3C-SiC, substitutional La impurity at the Si site, charge state q = 0, spin S = 1/2, defect density 1×10²⁰ cm⁻³ | r²SCAN + T-matrix and Boltzmann transport (remark: this method missed its lab check; leaves out scattering by the defect's spin or reorientation; may not be converged in the phonon mesh) | lattice thermal conductivity κL at 300 K in the mass-only approximation for defect scattering 197 W m⁻¹ K⁻¹ | κ_lat at 300 K with the defect modeled as a pure force-constant perturbation 196 W m⁻¹ K⁻¹
rhombohedral GaInZnO4 (R3m, rhombohedral), substitutional Al impurity at the Ga site, ordered supercell, charge state 0, isotropic average | PBEsol (partly with r²SCAN force constants) + T-matrix and Boltzmann transport (remark: the same calculation in r2SCAN missed its lab check; the real, disordered material conducts heat much less well) | phononic thermal conductivity at 300 K with 1 × 10¹⁷ defects per cubic centimeter 23.2 W m⁻¹ K⁻¹ | lattice thermal conductivity κL (300 K, 1e18 defects/cm³) 23.2 W m⁻¹ K⁻¹ | κph (T = 300 K, n_def = 1 × 10¹⁹ cm⁻³) 23.1 W m⁻¹ K⁻¹ | κL at 300 K with 1 × 10²⁰ defects/cm³ 22.6 W m⁻¹ K⁻¹ | lattice thermal conductivity at 300 K for a defect concentration of 1 × 10²¹ cm⁻³ 19.3 W m⁻¹ K⁻¹
monoclinic HfO2, substitutional La impurity at the Hf site, charge state -1, free-carrier scattering neglected, defect concentration 1×10²⁰ cm⁻³, lattice parameters a < b < c | HSE06 (partly with r²SCAN force constants) + T-matrix and Boltzmann transport (remark: the same calculation in r2SCAN missed its lab check on dopants that give free carriers; the defect's scattering is probably a little low; the host's anharmonic force constants fit less well than usual) | a-axis phonon thermal conductivity at 300 K 11.2 W m⁻¹ K⁻¹ | lattice thermal conductivity along the b axis at 300 K 12.0 W m⁻¹ K⁻¹ | lattice thermal conductivity perpendicular to the ab plane at 300 K 9.48 W m⁻¹ K⁻¹
wurtzite AlN (P63mc), interstitial O, charge -2, no free-carrier scattering, 1e20 defects/cm³ | r²SCAN + T-matrix and Boltzmann transport (remark: this method missed its lab check on dopants that give free carriers; the defect's scattering is probably a little low) | in-plane (⊥ c) lattice thermal conductivity at 300 K 119 W m⁻¹ K⁻¹ | c-axis lattice thermal conductivity κL at 300 K 118 W m⁻¹ K⁻¹
BN (F-43m), Ti on B's site, charge +1, no free-carrier scattering, 1e20 defects/cm³ | HSE06 (partly with r²SCAN force constants) + T-matrix and Boltzmann transport (remark: the same calculation in r2SCAN missed its lab check on dopants that give free carriers; from a small supercell, whose images affect the defect strongly) | lattice thermal conductivity κL at 300 K in the mass-only approximation for defect scattering 429 W m⁻¹ K⁻¹
C (Fd-3m), In on C's site, charge +1, 2 unpaired electrons, no free-carrier scattering, 1e20 defects/cm³ | r²SCAN + T-matrix and Boltzmann transport (remark: this method missed its lab check on dopants that give free carriers; leaves out scattering by the defect's spin or reorientation; rough, as its spin state depends on the k-points) | lattice contribution to thermal conductivity at 300 K including boundary scattering with Lb = 20 nm 57.2 W m⁻¹ K⁻¹ | lattice contribution to thermal conductivity at 300 K including boundary scattering with Lb = 100 nm 135 W m⁻¹ K⁻¹ | lattice contribution to thermal conductivity at 300 K including boundary scattering with Lb = 1000 nm 218 W m⁻¹ K⁻¹
monoclinic Ga2O3, substitutional Ta impurity at the Ga site, Ga_oct site, charge state +2, n_def = 1 × 10²⁰ cm⁻³, scattering by free carriers not included, isotropic average | r²SCAN + T-matrix and Boltzmann transport (remark: this method missed its lab check on dopants that give free carriers) | lattice thermal conductivity κL at 300 K in the mass-only approximation for defect scattering 15.9 W m⁻¹ K⁻¹
B1 MgO, substitutional C impurity at the O site, neutral defect with 2 unpaired electrons | PBEsol (partly with r²SCAN force constants) + T-matrix and Boltzmann transport (remark: the same calculation in r2SCAN missed its lab check; leaves out scattering by the defect's spin or reorientation; the change in the bonds probably reaches beyond the atoms calculated) | phononic thermal conductivity at 300 K with 1 × 10¹⁷ defects per cubic centimeter 54.2 W m⁻¹ K⁻¹ | lattice thermal conductivity κL (300 K, 1e18 defects/cm³) 54.1 W m⁻¹ K⁻¹ | κph (T = 300 K, n_def = 1 × 10¹⁹ cm⁻³) 52.8 W m⁻¹ K⁻¹ | κL at 300 K with 1 × 10²⁰ defects/cm³ 44.2 W m⁻¹ K⁻¹ | lattice thermal conductivity at 300 K for a defect concentration of 1 × 10²¹ cm⁻³ 23.3 W m⁻¹ K⁻¹
zinc-blende GaAs (F-43m, cubic), interstitial N, 1×10²⁰ cm⁻³ of defects in the -1 charge state, neglecting phonon-carrier scattering | PBEsol (partly with r²SCAN force constants) + T-matrix and Boltzmann transport (remark: the same calculation in r2SCAN missed its lab check on dopants that give free carriers; the defect's scattering is probably a little low; from a small supercell, whose images affect the defect strongly; rough, as it relaxed to another structure than r2SCAN's; that move may be an artifact of one k-point; rough, as its distortion may be an artifact of one k-point) | lattice thermal conductivity κL at 300 K with the defect modeled as a massless force-constant perturbation 17.7 W m⁻¹ K⁻¹
zinc-blende InAs (F-43m), Sn on In's site, charge +1, no free-carrier scattering, 1e20 defects/cm³ | r²SCAN + T-matrix and Boltzmann transport (remark: this method missed its lab check on dopants that give free carriers; the defect's scattering is probably a little low; the host's gap nearly or wholly closes in this functional) | lattice contribution to thermal conductivity at 300 K including boundary scattering with Lb = 20 nm 3.17 W m⁻¹ K⁻¹ | lattice contribution to thermal conductivity at 300 K including boundary scattering with Lb = 100 nm 7.08 W m⁻¹ K⁻¹ | lattice contribution to thermal conductivity at 300 K including boundary scattering with Lb = 1000 nm 14.8 W m⁻¹ K⁻¹
diamond cubic Si, substitutional vanadium dopant, charge state -1, 2 unpaired electrons, free-carrier scattering neglected, defect concentration 1 × 10²⁰ cm⁻³ | r²SCAN + T-matrix and Boltzmann transport (remark: this method missed its lab check on dopants that give free carriers; leaves out scattering by the defect's spin or reorientation) | lattice contribution to thermal conductivity at 300 K including boundary scattering with Lb = 20 nm 13.0 W m⁻¹ K⁻¹ | lattice contribution to thermal conductivity at 300 K including boundary scattering with Lb = 100 nm 25.0 W m⁻¹ K⁻¹ | lattice contribution to thermal conductivity at 300 K including boundary scattering with Lb = 1000 nm 42.0 W m⁻¹ K⁻¹
zinc-blende BP, substitutional Al impurity at the B site, charge state 0, 1×10²⁰ defects per cm³ | PBEsol (partly with r²SCAN force constants) + T-matrix and Boltzmann transport (remark: the same calculation in r2SCAN missed its lab check) | lattice thermal conductivity κL at 300 K in the mass-only approximation for defect scattering 375 W m⁻¹ K⁻¹ | κ_lat at 300 K with the defect modeled as a pure force-constant perturbation 256 W m⁻¹ K⁻¹
zinc-blende AlAs (F-43m, cubic), substitutional C impurity at the As site, 1×10²⁰ cm⁻³ of defects in the -1 charge state, neglecting phonon-carrier scattering | r²SCAN + T-matrix and Boltzmann transport (remark: this method missed its lab check on dopants that give free carriers; the defect's scattering is probably a little low) | lattice contribution to thermal conductivity at 300 K including boundary scattering with Lb = 20 nm 6.89 W m⁻¹ K⁻¹ | lattice contribution to thermal conductivity at 300 K including boundary scattering with Lb = 100 nm 15.1 W m⁻¹ K⁻¹ | lattice contribution to thermal conductivity at 300 K including boundary scattering with Lb = 1000 nm 30.7 W m⁻¹ K⁻¹
beta-Si3N4 (P63/m), B on Si's site, charge -1, no free-carrier scattering, 1e20 defects/cm³ | PBEsol (partly with r²SCAN force constants) + T-matrix and Boltzmann transport (remark: the same calculation in r2SCAN missed its lab check on dopants that give free carriers; the defect's scattering is probably a little low; this method makes the pure crystal's conductivity far too high) | in-plane (⊥ c) lattice thermal conductivity at 300 K 98.0 W m⁻¹ K⁻¹ | c-axis lattice thermal conductivity κL at 300 K 214 W m⁻¹ K⁻¹
α-Al2O3 (R-3c), Ge on Al's site, charge -3, Ge relaxed off the site, no free-carrier scattering, averaged over directions | PBEsol (partly with r²SCAN force constants) + T-matrix and Boltzmann transport (remark: the same calculation in r2SCAN missed its lab check on dopants that give free carriers; the defect's scattering is probably a little low; may not be converged in the phonon mesh) | phononic thermal conductivity at 300 K with 1 × 10¹⁷ defects per cubic centimeter 36.4 W m⁻¹ K⁻¹ | lattice thermal conductivity κL (300 K, 1e18 defects/cm³) 36.0 W m⁻¹ K⁻¹ | κph (T = 300 K, n_def = 1 × 10¹⁹ cm⁻³) 32.9 W m⁻¹ K⁻¹ | κL at 300 K with 1 × 10²⁰ defects/cm³ 20.9 W m⁻¹ K⁻¹ | lattice thermal conductivity at 300 K for a defect concentration of 1 × 10²¹ cm⁻³ 8.31 W m⁻¹ K⁻¹
wurtzite GaN (P6_3mc, hexagonal), substitutional F impurity at the N site, charge state 0, off-center F resembling a vacancy-interstitial pair, defect density 1e20 cm⁻³, directional average | r²SCAN + T-matrix and Boltzmann transport (remark: this method missed its lab check; rough, as an atom is too loosely held to be harmonic) | lattice contribution to thermal conductivity at 300 K including boundary scattering with Lb = 20 nm 15.7 W m⁻¹ K⁻¹ | lattice contribution to thermal conductivity at 300 K including boundary scattering with Lb = 100 nm 31.1 W m⁻¹ K⁻¹ | lattice contribution to thermal conductivity at 300 K including boundary scattering with Lb = 1000 nm 47.4 W m⁻¹ K⁻¹